Computed values

SrPdNiBiSb [P4/nmm] by DFT-PBEsol => atomic volume 22.3 Å3/atom
stannite Cu₂CdGeTe₄ by DFT-r2SCAN => a-axis lattice constant 6.183 Å, lattice parameter c 11.99 Å, crystallographic density D_x 5.959 g/cm^3, average nearest-neighbor distance ⟨d_NN⟩ 2.613 Å, shortest Cu–X distance (X in the first shell) 2.571 Å, longest center-to-vertex distance in the Cu coordination polyhedron 2.571 Å; vs observed: a = 6.14 Å (tetragonal, XRD), density 6.05 g/cm³ (tetragonal)
BC8 Si, under uniaxial strain of -1.5% in the [110] direction by DFT (LDA) => E_strain 2.082 meV/atom, uniaxial stress (tension positive) -2.509 GPa
cubic ZrFeRhTl [F4̄3m] by DFT-r2SCAN => compression modulus 174 GPa